Calculated properties

InAlAsSb in Pm; DFT-PBE; heat of formation: -0.21 eV/atom
Mg2AsH in P4/mmm; DFT-r2SCAN; heat of formation: -0.50 eV/atom
In2GaAs3 in P3m1, P3m1 order with 33% unlike pairs; SCAN (remark: doubtful: it includes the strain energy of another functional's geometry); heat of formation: -0.30 eV/atom
Ge2SSe in P21/c; r2SCAN+rVV10; heat of formation: -0.27 eV/atom
K2LiBiCl6 in P4/mmm; revPBE (remark: doubtful: it includes the strain energy of another functional's geometry); heat of formation: -1.46 eV/atom
Li5NaCl6 in C2/m; PET-MAD-S 1.6 (machine-learned potential); heat of formation: -2.08 eV/atom
ScMg2TaS6 in Fm-3m; PET-OMat-S (machine-learned potential); heat of formation: -0.71 eV/atom
Fe5Co4Pd in P4/m; DFT-PBEsol; heat of formation: 0.02 eV/atom
TaTiSi4 in Amm2; DFT-r2SCAN (remark: doubtful: it includes the strain energy of another functional's geometry); heat of formation: -0.40 eV/atom
TaNb2N3 in C2/m; DFT-r2SCAN; heat of formation: -1.13 eV/atom
ZrSnSe4 in P-4m2; DFT-PBE (remark: doubtful: it includes the strain energy of another functional's geometry); heat of formation: -0.63 eV/atom
CuZn2ScS4 in I-42m; DFT-PBEsol; heat of formation: -0.99 eV/atom
Ga13Ge2 in R-3m; PET-OMAD-S (machine-learned potential); heat of formation: 0.08 eV/atom
cubic perovskite SrTiO3, starting symmetry: Pmmm; DFT-PBEsol; heat of formation: -3.28 eV/atom [observed: formation enthalpy -1672.4 kJ/mol (298 K)]
AgCo2Sn in F-43m; MACE-MPA-0 (machine-learned potential); heat of formation: 0.32 eV/atom
NaBaZrNbO6 in F-43m; revPBE (remark: doubtful: it includes the strain energy of another functional's geometry); heat of formation: -2.65 eV/atom